At the hybrid DFT (HSE06) level, an aluminum atom occupying a boron lattice site (Al_B) in tetragonal LaCoBN (P4/nmm) (1 in 8) shows a substitution energy E_sub of 1.3 eV.
At the rev-vdW-DF2 level, rhombohedral Hf2TiS3Se3 (R3) shows a formation energy from the elements of -1.5 eV/atom.
At the HISS level, a (010) slab of monoclinic YHOS (P2_1/m) (7.7 Å film) shows a computed minimum direct band gap of 4.616 eV.
According to DD-RSH-CAM, a neutral phosphorus vacancy (V_P) in monoclinic RbKAgP (rubidium potassium silver phosphide) (P2_1/m) (32-atom cell) (remark: doubtful) has a cell spin magnetic moment of 1 Bohr magnetons.
According to DFT (PBEsol), orthorhombic RbNa2H3 (rubidium sodium hydride) (Immm) has an incompressibility of 18 GPa.
At the DFT (r2SCAN) level, Si substituting for C (next to 6 Ti) in Ti3NbC2N2 (R3m) (1 in 8) shows an a-axis length of 3.094 Å, a lattice constant c of 30.32 Å, a ⟨d_NN⟩ (dopant site, 6-fold coordination) of 2.329 Å and an atomic volume change ΔΩ/Ω_0 of 3.423 %.
According to DFT (PBEsol), a (101) slab of tetragonal intermetallic Rh3Ni4 (I4/mmm) (7.8 Å film) has a computed E_gap of 0.0 eV.
According to r²SCAN+rVV10, orthorhombic HgZn3STe3 (Amm2) has a volume per atom of 27 A^3/atom.
According to hybrid DFT (HSE06), a tin atom occupying a phosphorus lattice site (Sn_P) (site 1 of 5) in trigonal Ga5AlP5As (P3m1) (1 in 15) (remark: doubtful: it includes the strain energy of another functional's geometry) has a substitution energy E_sub of 2.4 eV.
At the hybrid DFT (HSE06) level, a (100) slab of tetragonal Cs2IrCl4Br2 (I4/mmm) (7.4 Å film) (remark: doubtful: the cells may be in different spin or electronic states, so their differences needn't come from the stated change) shows a computed E_gap of 1.3 eV.
At the AM05 level, tetragonal Hf2ZrSnO8 (hafnium zirconium tin oxide) (P-42m) shows a ΔH_mix relative to Zr3SnO8 (P-43m) and Hf3SnO8 (P-43m) of 0.021 meV atom⁻¹.
According to TM, orthorhombic intermetallic CrMnFeNi5 (Immm) (remark: doubtful) has a net magnetic moment μ of 0.7 μ_B/atom.